Computed values

At the GAM level, a neutral vacant Ge site (VGe) (site 2 of 2) in Si$_2$CGe (Pmc2$_1$) (32-atom supercell, referenced to the pure elements) (remark: doubtful: it includes the strain energy of another functional's geometry) shows a formation energy of 0.33 eV.
According to PBEsol+D3(BJ), a neutral H interstitial defect (H$_{\mathrm{i}}$) in intermetallic Mg$_3$Ga (P$\bar{6}$m2) (Mg-rich environment, 48 atoms per supercell) (remark: doubtful: it includes the strain energy of another functional's geometry) has a formation energy of -0.03 eV.
At the DFT-r2SCAN level, a neutral vacant Pt site (VPt) (site 3 of 4) in intermetallic MoPt$_9$Cu$_2$ (P4/mmm) (48-atom supercell, referenced to the pure elements) shows a formation energy of 1.51 eV.
According to MACE-MPA-0 (machine-learned potential), a neutral vacant Zn site (VZn) (site 3 of 3) in intermetallic La$_2$CuZn$_4$Al$_3$ (P$\bar{4}$m2) (30-atom supercell, referenced to the pure elements) has a formation energy of 0.96 eV.
At the optPBE-vdW level, a neutral O interstitial (O$_{\mathrm{i}}$) in Rb$_4$CuSi$_2$O$_7$ (P$\bar{1}$) (28-atom supercell, referenced to the pure elements) (remark: doubtful: it includes the strain energy of another functional's geometry) shows a formation energy of 0.75 eV.
According to DFT-HSE06, neutral Zr on the Ba site (ZrBa) in Ba$_2$YZrO$_6$ (barium yttrium zirconium oxide) (C2/m) (30-atom supercell, referenced to the pure elements) (remark: doubtful: it includes the strain energy of another functional's geometry) has a formation energy of -6.15 eV.
According to DFT-PBEsol, a neutral O interstitial defect (O$_{\mathrm{i}}$) in YSc$_2$InN$_4$ (yttrium scandium indium nitride) (Cmmm) (32-atom supercell, referenced to the pure elements) has a formation energy of -0.11 eV.
At the DFT-PBEsol level, a neutral C interstitial in beta-Hg (I4/mmm) (32-atom cell, from the pure elements) shows a formation energy of 4.12 eV.
According to DFT-HSE06, a neutral vacant Zr site (VZr) (site 1 of 2) in Zr$_2$TiGeO$_8$ (P1) (36-atom supercell, referenced to the pure elements) has a formation energy of 16.05 eV.
According to DFT-HSE06, a neutral vacant Al site (VAl) (4-fold site) in intermetallic ScNi$_2$Al$_3$ (P6$_3$/mmc) (48-atom supercell, referenced to the pure elements) (remark: doubtful: it includes the strain energy of another functional's geometry) has a formation energy of 1.74 eV.
At the DFT-PBEsol level, a neutral vacant Ti site (VTi) (site 1 of 3) in intermetallic TiCu$_2$Al (P4mm) (48-atom supercell, referenced to the pure elements) shows a formation energy of 1.78 eV.
According to DFT-HSE06, a neutral vacant Mo site (VMo) (next to 8 Ge and 2 Si) in Mo$_2$SiGe$_3$ (Cm) (36-atom supercell, referenced to the pure elements) (remark: doubtful: it includes the strain energy of another functional's geometry) has a formation energy of 3.09 eV.
At the DFT (LDA) level, a neutral F vacancy (6-fold site) in CsCuF3 (I4/mcm) (30-atom cell, from the pure elements) (remark: doubtful: it includes the strain energy of another functional's geometry) shows a formation energy of 3.22 eV.
At the DFT-r2SCAN level, a neutral C interstitial defect (C$_{\mathrm{i}}$) in intermetallic NiAg$_2$Cu$_5$ (Pmmm) (32-atom supercell, referenced to the pure elements) shows a formation energy of 1.20 eV.
At the rev-vdW-DF2 level, a neutral vacant Ti site (VTi) in Ti$_3$Zn$_2$N (titanium zinc nitride) (P4$_1$32) (24-atom supercell, referenced to the pure elements) (remark: doubtful: it includes the strain energy of another functional's geometry) shows a formation energy of 2.64 eV.
At the DFT-PBEsol level, a neutral H interstitial defect (H$_{\mathrm{i}}$) in intermetallic Ta$_2$V$_3$Sn (P6$_3$/mmc) (36-atom supercell, referenced to the pure elements) shows a formation energy of -0.76 eV.